DFT results

formula, space group, case, method, remark, result
amorphous indium zinc oxide with an atomic In:Zn ratio of 5:1, -, "O atom (neighbours Zn at 1.96 Å (which has 4 O), In at 2.11 Å (5 O), In at 2.20 Å (4 O), In at 2.27 Å (6 O); 2.42 Å from the defect) at an O vacancy with one H 2.6 Å away (charge 0; as H on metal; the missing O was bonded to 3 In; the metals nearest to the vacant site are In at 2.0 Å, In at 2.1 Å, In at 2.3 Å, Zn at 3.3 Å and Zn at 3.3 Å)", HSE06 on r²SCAN geometries, not checked against measurements; a learned potential made the glass; it may ionize in a larger cell; this form is never the stable one in HSE06, one-third of the trace of the ¹⁷O hyperfine tensor -106 MHz; smallest-magnitude ¹⁷O A-tensor principal component -91.0 MHz; principal ¹⁷O hyperfine coupling constant of intermediate magnitude -92.0 MHz; largest-magnitude ¹⁷O A-tensor principal component -134 MHz
AlN (aluminum nitride), -, "hafnium incorporated on the aluminum sublattice, charge -1, spin 1, about Cs symmetry, nucleus: N with 4 Al at 1.84 to 1.91 Å, 3.53 Å from the atom with the most spin", PBEsol on HSE06 geometries, the ground state is unsure, isotropic hyperfine parameter A_iso of ¹⁴N 26.0 MHz; axial part b of the ¹⁴N hyperfine interaction (A∥ = a_iso + 2b) 1.34 MHz; e²Qq/h (¹⁴N) -0.17 MHz; Voronoi atomic spin population ρ 0.093 electrons
β-Si3N4(0001) with surface densities of 6.0 nm⁻² for NH2 and 6.0 nm⁻² for NH, -, "band of the antisymmetric Si-N stretch of NH bonded to two Si (one mode per cell) at the reacting site before the step Mo(CO)6 → Mo(CO)5* + CO, 1.5 nm² cell", PBEsol, "not checked against measurements; less sure, as it couples to atoms that were held", "infrared intensity I_⊥ (per cell, field perpendicular to the surface plane) 3.2 km/mol"
amorphous gallium zinc oxide with an atomic Ga:Zn ratio of 1:5, -, "O atom (bonded to 1 Ga and 3 Zn; 3.15 Å from the defect) at interstitial H (charge +1; as a hydroxyl; nearest metals Zn at 2.3 Å, Zn at 2.4 Å, Zn at 2.4 Å, Ga at 2.6 Å and Zn at 3.1 Å)", r2SCAN, such values missed their lab check; a learned potential made the glass; includes a lasting rearrangement of the glass, NQCC C_Q for ¹⁷O 3.64 MHz; electric field gradient asymmetry parameter 0.71
a bilayer of ZrSSe (S-Zr-Se from the bottom) on PtSe2 in AbC AcB stacking, -, "sites lettered from the bottom, anions in capitals, strained to a common lattice", optB86b-vdW, not checked against measurements, "out-of-plane potential difference (top minus bottom, in vacuum) 84.8 mV; ω_shear (rigid layers) 12.0 cm^-1; rigid-layer LBM frequency 27.9 cm^-1"
OsSi (osmium monosilicide), "Pm-3m, cubic", "free-standing wire, 1.52 nm across and running along [100],, 42 atoms per repeat, as Os21Si21", RPBE on rescaled r²SCAN geometries, this method missed its lab check on elements' work functions, electron work function 4.62 eV
reaction cyclo[C(CH3)N(CH3)SiHN(CH3)]* → SiHN(C(CH3)(NCH3))(CH3)* on Ni/Si-terminated NiSi(010) (axes b < a < c), -, -, r²SCAN+rVV10//rev-vdW-DF2, not checked against measurements, ΔE_rxn (species adsorbed separately) -0.16 eV
zinc-blende GaAs, F-43m, "Os on Ga's site, charge 0, spin 1/2, about C3v symmetry, nucleus: As with 4 Ga at 2.45 to 2.46 Å, 6.24 Å from the atom with the most spin, mean of 3 alike", HSE06, sensitive to the k-mesh; the isotropic part lacks core polarization; in a test radical the isotropic part was over 25% off the all-electron value, "principal HFCC A(⁷⁵As), smallest in magnitude 55.9 MHz; arsenic-75 hyperfine tensor eigenvalue with the middle absolute value 56.8 MHz; largest-magnitude principal value of the ⁷⁵As hyperfine tensor 73.3 MHz"
zinc-blende GaP, F-43m, "Cl on P's site, charge +2", HSE06 (partly with r²SCAN force constants) + T-matrix, not checked against measurements; the defect's scattering is probably a little low; a charged defect's resonance can depend on the cell's size, "frequency of the lowest phonon-scattering resonance, sharp or broad, determined from scattering phase shifts 2.2 THz"
amorphous gallium zinc oxide with an atomic Ga:Zn ratio of 1:1, -, "O atom (bonded to 2 Ga and 1 Zn; 3.45 Å from the defect) at an O vacancy (charge 0; the missing O was bonded to 2 Ga and 1 Zn; nearest metals Zn at 1.4 Å, Ga at 1.7 Å, Ga at 3.0 Å, Ga at 3.1 Å and Ga at 3.4 Å)", LAK on r²SCAN geometries, such values missed their lab check; a learned potential made the glass, NQCC C_Q for ¹⁷O 4.96 MHz
MoC (molybdenum monocarbide), "P-6m2, hexagonal", "vacancy-mediated iron diffusion, on Mo's site, paired with a vacancy of Mo", PBEsol on r²SCAN geometries, -, magnetic moment of Fe at the transition state 0 μB
MoSi2 (molybdenum disilicide), "I4/mmm, tetragonal", hafnium incorporated on the silicon sublattice, PBEsol on r²SCAN geometries, not checked against measurements; may not be converged with the cell's size, heat of solution of hafnium (references: bulk Hf and bulk Si) 1.94 eV
surface reaction HfI4* + H* ⟶ HfI3* + HI* on the Hf/N-terminated HfN(100) slab, -, -, RPBE//rev-vdW-DF2, freeing the products takes more than this barrier; a reactant or product has no intact minimum, barrier height from the separately adsorbed reactants 2.60 eV
vacant O site near the boundary between non-crystalline Hf0.5Zr0.5O2 and non-crystalline SiO2, -, 0.3 Å into the amorphous Hf0.5Zr0.5O2 from interface 1, HSE06, one site in one model; a metastable level; this method missed its lab check, thermodynamic charge-state transition energy (+1/0) measured from the valence band top of amorphous Hf0.5Zr0.5O2 2.43 eV
"In-Ga-Zn oxide (amorphous, 10:1:1 metal atomic ratio)", -, "O atom (bonded to 4 In; 3.64 Å from the defect) at an O vacancy holding two H (charge +2; as one H on metal and a hydroxyl; the missing O was bonded to 2 In and 1 Ga; nearest metals Ga at 1.8 Å, In at 2.0 Å, In at 2.3 Å, In at 3.2 Å and In at 3.5 Å)", r2SCAN, "not checked against measurements; a learned potential made the glass; without the cell's charged background, about 0.2 eV higher per unit of positive charge; with the core hole its sign may differ", "O 1s binding energy shift without final-state effects, relative to the O average in the defect-free film -0.19 eV; initial-state O 1s core-level shift (CLS) from the same atom's binding energy in the pristine structure 0.00 eV"
polar orthorhombic (Pca21) HfO2 with La on 12.5% of the cation sites and compensating vacancies on 3.12% of the O sites, -, "(001) film at 0% biaxial strain, one quasi-random Hf28La4O62 cell, uniform polarization reversal with oxygen crossing the cation planes, through Pbcm", r2SCAN, not checked against measurements; includes an atom's hop to another site, ferroelectric switching barrier 189.6 meV per formula unit; energy difference between the reversed and initial states at fixed dopant positions 53.9 meV per formula unit; spontaneous polarization P_s (half the switched charge along c) 74.5 μC cm⁻²
interstitial H atom near the interface of a SiO2 layer on Si(110), -, "1.3 Å into the amorphous SiO2 from interface 1, bonded to 2 Si at charge +1, bonded to 1 Si at charge -1, Fermi level at the VBM of Si, against H2 molecules", HSE06, one site in one model; its depth differs with its charge; not checked against measurements, defect formation energy in charge state +1 0.44 eV
diamond (carbon), -, "palladium substitutional, charge +1, spin 1/2, about C3v symmetry, nucleus: C with 4 C at 1.49 to 1.56 Å and 1 Pd at 2.51 Å, 1.49 Å from the atom with the most spin, mean of 3 alike", r²SCAN on HSE06 geometries, in a test radical the isotropic part was over 25% off the all-electron value, isotropic ¹³C hyperfine coupling constant -19.9 MHz; b(¹³C) (where A∥ = a + 2b) 0.99 MHz
"short-circuited Al/BaTiO3/Al heterostructure (tetragonal P4mm film, all layers (001)-oriented)", -, "16 cation planes thick, ending in TiO2 below and BaO above, fcc Al strained to fit the film, started as one domain, polarized away from the top interface, planes counted from the interface that the polarization points away from", r²SCAN+rVV10, not checked against measurements; an electrode reconstructed, average Bader charge of the cations in cation plane 1 1.48 e; average Bader charge of the cations in cation plane 2 2.22 e; average Bader charge of the cations in cation plane 3 1.56 e; average Bader charge of the cations in cation plane 4 2.26 e; average Bader charge of the cations in cation plane 5 1.56 e; average Bader charge of the cations in cation plane 6 2.27 e
bare RuAl(110), -, "ordered monolayer of the sulfonic acid C4H10O3S (R-SO3H → RSO3* + ½ H2, R = butyl), 3.99 molecules per nm², 1 per cell", r²SCAN+rVV10 on rev-vdW-DF2 geometries, not checked against measurements; r2SCAN+rVV10's magnetism here may be an artefact, grafting energy per molecule from the vapour onto the ungrafted surface (favourable when negative) -1.99 eV; substrate workfunction (WF) before SAM deposition 4.81 eV
bare W(110) surface, -, "C atom (bonded to 3 H and C) of intact adsorbed Si(nPr)Cl3, coverage 0.88 per nm²", r²SCAN on r²SCAN+rVV10 geometries, "at best metastable, as a reacted form is lower", "Bader atomic charge q(C) in the electronic ground state 0.01 e; Bader charge of C with the core hole (hole charge included) -1.12 e; ΔN_Bader of the adsorbate (core-hole state minus ground state, overestimates charge transfer) 0.35"
the gas-phase protolysis MnCp2 + CH3SH → Mn(CH3S)Cp + CpH, -, -, PBE0-D3(BJ)//ωB97X-D3(BJ), the same calculation in ωB97M-V missed its lab check on activation energies; the saddle lies below the separated products; a ground state's spin is unsure, "activation enthalpy at 298 K (from separated reactants, sextet path) -1.5 kJ/mol"
interstitial H near the interface of HfO2 on GaN(0001), -, "5.1 Å into the GaN from interface 2, the N face, (000-1), of GaN against HfO2, bonded to 1 N at charge +1, bonded to 3 Ga at charge -1", HSE06, one site in one model; this method missed its lab check, effective correlation energy U_eff at charge state 0 -2.44 eV
rutile tin dioxide, "P4_2/mnm, tetragonal", "zinc incorporated on the tin sublattice, charge +1, spin 3/2, about Cs symmetry, nucleus: O with 2 Sn at 2.15 to 2.16 Å and 1 Zn at 2.36 Å, with the most spin, mean of 2 alike", HSE06, "a lower, rearranged state exists", ¹⁷O principal hyperfine coupling constant (smallest in magnitude) 28.2 MHz; ¹⁷O principal hyperfine coupling constant (middle by magnitude) 28.7 MHz; ¹⁷O principal hyperfine coupling constant (largest in magnitude) -106 MHz; core-polarisation term of the isotropic ¹⁷O HFCC 38.7 MHz
amorphous In2O3, -, "In atom (bonded to 6 O at 2.09 to 2.37 Å) (the lower in coupling of 2 such), defect-free, quenched sample 7", HSE06 on r²SCAN geometries, "such values missed their lab check, which had only other elements; a learned potential made the glass", ¹¹⁵In nuclear quadrupole coupling constant (C_Q) -252 MHz
"hydroxylated α-cristobalite SiO2(101) (single silanols, 4.9 OH/nm²)", -, "reaction Ge-O-H* + SiH3(NiPr2) → Ge-O-SiH3* + HNiPr2 (next cycle's ligand exchange; following O-H* + GeCl4 → O-GeCl3* + HCl and then O-GeCl3* + H2O → O-GeCl2(OH)* + HCl and then O-GeCl2(OH)* + H2O → O-GeCl(OH)2* + HCl and then O-GeCl(OH)2* + H2O → O-Ge(OH)3* + HCl; the grafted Ge is bonded to one O of the surface), 1.63 nm² cell", r²SCAN+rVV10, the saddle covers only a later part of the step; charges from the smooth valence density, Bader partial charge q of the Si reaction center in the transition state 2.70 e; Bader partial charge q of the N reaction center in the transition state -1.35 e
cubic yttria, "Ia-3, cubic", "germanium incorporated on the yttrium sublattice paired with an oxygen vacancy, charge -2, spin 1/2, on the Y site with 6 O at a mean 2.28 Å, about C1 symmetry, nucleus: Ge with 1 O at 1.93 Å and 1 Y at 2.94 Å, part of the defect and with the most spin", PBEsol on HSE06 geometries, the isotropic part lacks core polarization, isotropic ⁷³Ge hyperfine constant -82.1 MHz; anisotropic ⁷³Ge hyperfine coupling constant b (A∥ = a + 2b) -28.1 MHz
monoclinic-phase HfO2(001) capacitor with Ti3AlC(001) electrodes, -, O atom (bonded to 3 Hf at 2.01 to 2.12 Å; 2.6 Å from the defect's centre; 3.5 Å into the monoclinic HfO2(001) from the electrode's outer plane) at interstitial O (1.9 Å into the monoclinic HfO2(001) from the electrode's outer plane) in a stack, LAK ΔSCF on r²SCAN geometries, atoms' shifts narrowly missed their lab check; one small model of the interface; the stack's own moments are left out, ΔE_B(O 1s) relative to the same atom in the defect-free system -0.04 eV
amorphous indium gallium oxide with an atomic In:Ga ratio of 1:2, -, "O atom (neighbours Ga at 1.83 Å (which has 4 O), Ga at 1.86 Å (4 O), In at 2.17 Å (5 O); 2.64 Å from the defect) at an O vacancy (charge 0; the missing O was bonded to 2 In and 2 Ga; nearest metals Ga at 1.5 Å, In at 1.8 Å, In at 2.2 Å, Ga at 2.5 Å and Ga at 3.7 Å)", r2SCAN, such values missed their lab check; a learned potential made the glass, NQCC C_Q for ¹⁷O 5.50 MHz; electric field gradient asymmetry parameter 0.37
sinoite (disilicon dinitride oxide), -, "aluminum incorporated on the silicon sublattice paired with carbon incorporated on the nitrogen sublattice, charge 0, C1 symmetry, local vibrational mode: the only one, in a phonon gap", HSE06 at r²SCAN's lattice, "its lab check passed, but had no case like this", wave number within the harmonic approximation 833 cm^-1
surface reaction NH3* + F* ⟶ NH2* + HF* on the Si/Ti-terminated Ti5Si3(0001) slab, -, -, RPBE//rev-vdW-DF2, the program warned about an electronic state, barrier height from the separately adsorbed reactants 2.12 eV
diamond-cubic Ge, Fd-3m, "S on Ge's site next to a vacancy of Ge, at the measured lattice, charge -1, spin 1/2, about Cs symmetry, nucleus: Ge with 4 Ge at 2.45 to 2.46 Å, 4.33 Å from the atom with the most spin, mean of 2 alike", HSE06, probably depends on the cell's size; sensitive to the k-mesh; the isotropic part lacks core polarization, isotropic ⁷³Ge hyperfine constant -4.05 MHz; anisotropic ⁷³Ge hyperfine coupling constant b (A∥ = a + 2b) -1.03 MHz